Simulation summary

According to harmonic transition-state theory on optB88-vdW//rev-vdW-DF2, the reaction SiBr2* → SiBr* + Br* on Si-terminated tetragonal MoSi2(112) (remark: the same calculation in rev-vdW-DF2 missed its lab check on barriers; the surface itself rearranges) has a log10(k_rev/s⁻¹) at 300 °C, per site at unit coverages of 8.4.

At the harmonic transition-state theory on r²SCAN+rVV10//rev-vdW-DF2 level, H abstraction from adsorbed SiH2OC(CH3)(CHC(CH3)(O)), giving SiHOC(CH3)(CHC(CH3)(O))* + H*, on Rh(211) (remark: the same calculation in rev-vdW-DF2 missed its lab check on barriers; a bond is so stretched that an adsorbate may be little more than its pieces; the slab's lower magnetic state isn't used) shows a log10(k_rev/s⁻¹) at 300 °C, per site at unit coverages of 5.7.

At the harmonic transition-state theory on rev-vdW-DF2 level, the step in which adsorbed AlH(CH3)2Cl and adsorbed CoCl react to give adsorbed AlH(CH3)Cl and adsorbed Co(CH3)Cl on Al/Co-terminated CoAl(110) (remark: this method missed its lab check on barriers; only an estimate, as no saddle converged; further bonds break past the saddle) shows a log10(k_rev/s⁻¹) at 300 °C, per site at unit coverages of 4.4.

According to harmonic transition-state theory on RPBE//rev-vdW-DF2, the reaction Mo((CH3)3CN)(N(CH3)2)* → Mo((CH3)3CN)* + N(CH3)2* on Mo(321) has a log10(k_rev/s⁻¹) at 300 °C, per site at unit coverages of -1.6.

At the harmonic transition-state theory on r²SCAN+rVV10//rev-vdW-DF2 level, the reaction Cu(P(CH3)3)(acac)* + H* → Cu(P(CH3)3)* + Hacac* on Al-terminated θ-CuAl2(001) (Hacac: acetylacetone (enol), acac: acetylacetonate) (remark: the same calculation in rev-vdW-DF2 missed its lab check on barriers; the barrier may be far too high, as the path may not begin at the reactant's lowest pose; probably too high; only an estimate, as no saddle converged) shows a log10(k_rev/s⁻¹) at 300 °C, per site at unit coverages of 2.8.

According to harmonic transition-state theory on r²SCAN+rVV10//rev-vdW-DF2, Mo(NH2)Cl3* → Mo(NH2)Cl2* + Cl* on the Mo/N-terminated β-Mo2N(001) surface (remark: the same calculation in rev-vdW-DF2 missed its lab check on barriers) has a log10(k_rev/s⁻¹) at 300 °C, per site at unit coverages of 9.2.

According to harmonic transition-state theory on RPBE//rev-vdW-DF2, the reaction SiF3CH3* → CH3* + SiF3* on Ni-terminated δ-Ni2Si(100) (axes b < a < c) has a log10(k_rev/s⁻¹) at 300 °C, per site at unit coverages of 4.3 and a log10 of the reactive sticking coefficient at 300 °C of -14.7.

At the harmonic transition-state theory on RPBE//rev-vdW-DF2 level, the reaction SiI3CH2CHCH2* → CH2CHCH2* + SiI3* on Si-terminated CoSi2(111) shows a log10(k_rev/s⁻¹) at 300 °C, per site at unit coverages of -3.5 and a log10 of the reactive sticking coefficient at 300 °C of -22.0.

According to harmonic transition-state theory on RPBE//rev-vdW-DF2, the reaction Ru(CH2CHCHCH2)(PhEt)* + O* → Ru(cyclo[C(CH2CH2)CHCHCHCHCH])(CH2CHCHCH2)* + OH* on Ru(10-15) (PhEt: ethylbenzene) (remark: a bond is so stretched that an adsorbate may be little more than its pieces; only an estimate, as no saddle converged; further bonds break past the saddle) has a log10(k_rev/s⁻¹) at 300 °C, per site at unit coverages of -10.5.

According to harmonic transition-state theory on r²SCAN+rVV10//rev-vdW-DF2, dissociation of adsorbed CH3CHCHC into CH2CHCHC* and H* on Si-terminated t-WSi2(112) (tetragonal) (remark: the same calculation in rev-vdW-DF2 missed its lab check on barriers; the surface itself rearranges) has a log10(k_rev/s⁻¹) at 300 °C, per site at unit coverages of 0.1.

At the harmonic transition-state theory on r²SCAN+rVV10//rev-vdW-DF2 level, the elementary step SiBr4* + * → SiBr3* + Br* on W(110) (remark: the same calculation in rev-vdW-DF2 missed its lab check on barriers; it probably has a faster way to split; no saddle, as the path falls straight to the products; a reactant or product has no intact minimum; further bonds break past the saddle) shows a log10(k_rev/s⁻¹) at 300 °C, per site at unit coverages of 9.7.

According to harmonic transition-state theory on rev-vdW-DF2, Ir(C2H4)(CO)3* → Ir(CO)3* + C2H4* on Ir(111) (remark: this method missed its lab check on barriers; an earlier saddle may be higher) has a log10(k_rev/s⁻¹) at 300 °C, per site at unit coverages of 4.0.

According to harmonic transition-state theory on rev-vdW-DF2, the reaction Ti(cyclo[CCHCHCHCH])(Cp)* → Ti(Cp)* + cyclo[CCHCHCHCH]* on Si-terminated C54-TiSi2(111) (remark: this method missed its lab check on barriers; the surface itself rearranges) has a log10(k_rev/s⁻¹) at 300 °C, per site at unit coverages of 3.7.

According to harmonic transition-state theory on RPBE//rev-vdW-DF2, the surface reaction Ta(CO)2_ads → Ta(CO)_ads + CO_ads on TaSi2(10-12), Si termination (remark: the surface itself rearranges; the barrier may be too low, as DFT didn't follow the whole path) has a log10(k_rev/s⁻¹) at 300 °C, per site at unit coverages of 10.1.

According to harmonic transition-state theory on rev-vdW-DF2, the elementary step SiH2* + * → SiH* + H* on Ni(111) (remark: this method missed its lab check on barriers) has a log10(k_rev/s⁻¹) at 300 °C, per site at unit coverages of 10.3.

At the harmonic transition-state theory on RPBE//rev-vdW-DF2 level, surface decomposition of Si3H8* to SiH3SiH2SiH2* + H* on the Si termination of NiSi2(111) shows a log10(k_rev/s⁻¹) at 300 °C, per site at unit coverages of 0.0 and a log10 of the reactive sticking coefficient at 300 °C of -14.5.